cubic diamond (carbon), lanthanum at a substitutional site by r2SCAN meta-GGA → d_NN(La–C) at q = +2 1.92 Å, La off-site displacement, q = +2 0.30 Å, d_NN(La–C) at q = +1 1.88 Å, La off-site displacement, q = +1 0.34 Å, d_NN(La–C) at q = 0 1.93 Å, La off-site displacement, q = 0 0.23 Å